Simulation summary

triclinic C19H16N2O4 (space group P1, no. 1) | r2SCAN with spin–orbit coupling | magnitude of the valence-band spin splitting: 0.00 meV | spin splitting ΔCB: 0.00 meV
monoclinic C18H16BNO4 (space group Cc, no. 9) | r2SCAN with spin–orbit coupling | magnitude of the valence-band spin splitting: 0.00 meV | spin splitting ΔCB: 0.00 meV
tetragonal K2CoH5 (space group P4/mmm, no. 123) | r2SCAN with spin–orbit coupling | magnitude of the valence-band spin splitting: 0.00 meV | spin-splitting coefficient αVB: 0.00 eV Å | spin splitting ΔCB: 0.00 meV | spin-splitting coefficient αCB: 0.00 eV Å
Cs2RbAg3P2 (space group R-3m) | r2SCAN with spin–orbit coupling | magnitude of the valence-band spin splitting: 0.00 meV | spin-splitting coefficient αVB: 0.00 eV Å | spin splitting ΔCB: 0.00 meV | spin-splitting coefficient αCB: 0.00 eV Å
monoclinic SeS (space group C2, no. 5) | r2SCAN with spin–orbit coupling | magnitude of the valence-band spin splitting: 5 meV | spin splitting ΔCB: 13 meV | spin-splitting coefficient αCB: 0.36 eV Å
monoclinic Ba4Te3F2 (space group C2/m, no. 12) | r2SCAN with spin–orbit coupling | magnitude of the valence-band spin splitting: 0.00 meV | spin-splitting coefficient αVB: 0.00 eV Å | spin splitting ΔCB: 0.00 meV | spin-splitting coefficient αCB: 0.00 eV Å
monoclinic Cs3Rb2NpO6 (space group C2/m, no. 12) | r2SCAN with spin–orbit coupling | magnitude of the valence-band spin splitting: 0.00 meV | spin-splitting coefficient αVB: 0.00 eV Å | spin splitting ΔCB: 0.00 meV | spin-splitting coefficient αCB: 0.00 eV Å
monoclinic Ba5Nb2O9(O2) (space group C2/c, no. 15) | r2SCAN with spin–orbit coupling | magnitude of the valence-band spin splitting: 0.00 meV | spin-splitting coefficient αVB: 0.00 eV Å | spin splitting ΔCB: 0.00 meV | spin-splitting coefficient αCB: 0.00 eV Å